First-principles data

- intermetallic TiNb₂ (Cmcm): r²SCAN volume 17.7 Å3/atom